With GGA-PBEsol, we obtain for GaO3Si in P-31m an E_f of -2.4 eV per atom. Calculations on La6NS2Se3 in C2/m with r2SCAN+D4+SOC (remark: doubtful: it includes the strain energy of another functional's geometry) yield an E_f of -2.2 eV per atom. Calculations on BInNP in Cm with GGA-PBEsol yield an E_f of 0.1 eV per atom. With r2SCAN+SOC, we obtain for intermetallic Pd2Ag7 in P-31m (remark: doubtful: it includes the strain energy of another functional's geometry) an E_f of 0.0 eV per atom.